First-principles data

Formula, Space group, Functional, Energy relative to the composition-weighted average of TeAsCl and TeBiCl in their P63mc forms [meV/atom]
monoclinic Te₄BiAs₃Cl₄, "Cm, #8", HSE06+D3, 7.445